## bare In0.5Ga0.5As(110), recoil ejection of Ga from the surface, kick along the outward normal to the Ga atom, which has 3 Ga-As bonds to the surface and lies 0.84 Å below the highest atom, 1.46 nm² cell at 0 K, one trajectory after a recoil of 6.373 eV
r²SCAN molecular dynamics results
local magnetic moment in the atomic spheres of the Ga at 113.87 fs: 0.00 μB
local magnetic moment in the atomic spheres of the Ga at 139.46 fs: 0.00 μB
local magnetic moment in the atomic spheres of the Ga at 169.72 fs: 0.09 μB
local magnetic moment in the atomic spheres of the Ga at 198.54 fs: 0.13 μB